Calculated properties

We ran r²SCAN + Kubo-Greenwood on PBEsol geometries on H atoms randomly occupying interstitial sites in Al (Fm-3m) (2.9 defects per 100 lattice sites, static lattice, directionally averaged) (remark: not checked against measurements) and found that its residual electrical resistivity is 2.6 μΩ cm and its ratio of residual resistivity ρ<sub>0</sub> to defect content is 0.90 μΩ cm per % of sites.
When substitutional Ni on the Si site in 4H-SiC (P6<sub>3</sub>mc) (polytype: 4H, defect charge: -1, total spin: 3/2, Si site: hexagonal, approx. defect point group: C3v) is calculated with hybrid DFT (HSE06), the total spin population on the C atoms is 1.06 electrons, the total spin population on the Ni atoms is 1.74 electrons and the total spin population on the Si atoms is 0.20 electrons.